| Compound | Space group | Case | Method | Remark | Result | observed |
|---|---|---|---|---|---|---|
| Nb2Mn2FeAl | Cmcm | - | PET-OMat-S (machine-learned potential) | - | formation energy -0.28 eV atom⁻¹ | - |
| Pt₄PdNi₅ | P4/mmm | - | DFT-PBEsol | - | formation energy -0.07 eV atom⁻¹ | - |
| SeO₄ | C2/c | - | rVV10 | not the ground state | magnetization M 0.40 μ_B/atom | - |
| MgLaZn2In | F222 | F222 order | DFT-r2SCAN | doubtful: it includes the strain energy of another functional's geometry | formation energy -0.42 eV atom⁻¹ | - |
| PtTl₂F₆ | P3̄m1 | +3% axial strain along [11̄00] at fixed cross-section | BLYP | - | theoretical minimum vertical band gap 2.325 eV | - |
| C₃H₁₂GaN | R3m | - | HSE06+D3 | without LO-TO splitting | highest phonon wavenumber at q = 0 (without LO–TO splitting) 3150 cm-1 | - |
| AgSbTe2 | Amm2 | - | HSE12 | - | theoretical E_g 0.00 eV | AgSbTe2 (Fm-3m): band gap = 0.01 eV (very narrow gap, indirect) |
| MgZn₃Se₄ | P3m1 | at the lattice parameters of MgZn₃S₄ | r²SCAN+D4 | - | theoretical minimum vertical band gap 2.747 eV | - |
| KMgBiCl₆ | P312 | at 3 GPa | DFT-r2SCAN | - | m_e* 1.23 m₀ | - |
| MnPt₃O₈ | R3̄m | - | BEEF-vdW | - | largest on-site spin moment 2.912 μ_B; median optical transition energy 4.055 eV | - |
| Sr₂Pd₃Ag₄ | Fmmm | - | MACE-MPA-0 (machine-learned potential) | - | min. optical phonon freq. at Γ (imag. as negative) 32.48 cm-1 | - |
| Ca₄BiSe₂Cl | I4/mmm | - | MACE-MPA-0 (machine-learned potential) | - | atomic volume 28.6 Å^3/atom | - |
| In2AlGaSe6 | R3m | -1.5% uniaxial strain along [11-20] | rev-vdW-DF2 | - | m_e* 0.11 m₀ | - |
| Al2NP | Pmn21 | - | DFT-PBEsol | doubtful: the gap is so narrow that the bands may be crossed or inverted | theoretical minimum vertical band gap 0.140 eV | - |
| Ba₂Pd₃O₅ | Cmmm | at 20 GPa | MACE-MPA-0 (machine-learned potential) | - | atomic volume 13.7 Å^3/atom | - |
| Ti₃SiC₄ | P6̄m2 | - | GFN1-xTB (tight binding) | - | atomic volume 10.7 Å^3/atom | - |
| MgPt5Al2 | I4/mmm | - | EAM (force field) | doubtful: it relaxed to a cell whose proportions differ from the given one's by over 8% | atomic volume 15.3 Å^3/atom | - |
| RbAs₄N₃O₆ | P6/mmm | - | r²SCAN+D3(BJ) | - | hole conductivity effective mass (directional harmonic mean) 2.080 m₀; median optical transition energy 7.782 eV | - |
| Pb₇Se₃Te₄ | R3̄m | under uniaxial strain of +1.6% in the [0001] direction | DFT-r2SCAN | - | mean lateral strain ε_lat -0.530 % | - |
| Fe₂Co₂Cu₅Au₃ | Cm | -1.5% biaxial strain parallel to (001) | DFT-PBEsol | - | atomic volume 12.6 Å^3/atom | - |
| MnFeNi₆ | P4/mmm | at 8 GPa | DFT-r2SCAN | - | magnetization M 1.31 μ_B/atom | - |
| Cd₅HgS₃Te₃ | Cm | -1.6% biaxial strain parallel to (001) | DFT-r2SCAN | - | m_e* 0.09 m₀ | - |
| Ti₆ScInN₂ | P4/mmm | - | DFT-r2SCAN | - | formation energy -0.88 eV atom⁻¹ | - |
| Mn₆BGe₂ | P6̄2m | under uniaxial strain of +1% in the [112̄0] direction | DFT-PBEsol | - | density of electronic states g(E) within roughly 0.2 eV on either side of the Fermi level 0.735 states/eV per atom; degree of spin polarisation around E_F 64.66 %; largest on-site spin moment 2.386 μ_B; energy relative to the unstrained structure 0.642 meV/atom; axial stress under uniaxial loading (tensile positive) 2.136 GPa | - |